Computed values

## lonsdaleite Ge, point defect Li_Ge, doped with 2.08% lithium
r²SCAN results
length of lattice vector a: 3.987 Å
lattice parameter c: 6.633 Å
ΔV_atom/V_atom: 0.026 %